Computed values

Crystal	System	Theory	Remark	Average Zn 2p binding energy shift for 25 sites occupied by Zn, with respect to the Zn average in the defect-free film [eV]	Zn 2p BE shift vs. the defect-free film's Zn mean (lowest of 25 Zn sites) [eV]	Zn 2p BE shift vs. the defect-free film's Zn mean (highest of 25 sites occupied by Zn) [eV]	Mean shift in Zn 2p core-electron binding energy (ΔCEBE) across the 16 sites whose first coordination shell is 4 O, measured from the Zn average in the defect-free film [eV]	Mean shift in Zn 2p core-electron binding energy (ΔCEBE) across the 8 sites whose first coordination shell is 5 O, measured from the Zn average in the defect-free film [eV]
a-InGaZnO4	metal atom (of those within 4 Å) whose 1s level changes most at interstitial H (charge +1)	LAK ΔSCF on r2SCAN geometries	not checked against measurements; a learned potential made the glass; without the cell's charged background, about 0.2 eV higher per unit of positive charge; some sites aren't minima in HSE06; some sites include a lasting rearrangement of the glass	0.12	-0.45	0.70	0.11	0.07